First-principles data

formula  space group  theory  energy of formation [eV per atom]
NbTeBr3  P2/c  r2SCAN+D4  -0.92
rhombohedral RaPbBr₄  R3̄m, rhombohedral  r²SCAN  -1.75